Calculated properties

[revPBE] CdHgZnS3 (P3m1), (11-20) surface, 8.2 Å film: electron affinity χ = 4.32 eV
[r2SCAN] rock-salt GeC, (001) slab, thickness t = 6.5 Å (remark: doubtful): work function φ = 4.72 eV
[PBEsol] intermetallic LiHg3 (P63/mmc, No. 194), Mg_Li defect, doped at 1 in 6, biaxially strained by +1.2% in the (0001) plane: N(E) within ~0.4 eV of E_F = 0.283 states/eV per atom
[PBEsol] cobalt platinum silicide CoPtSi4 (R-3m, No. 166): N(E) within ~0.4 eV of E_F = 0.202 states/eV per atom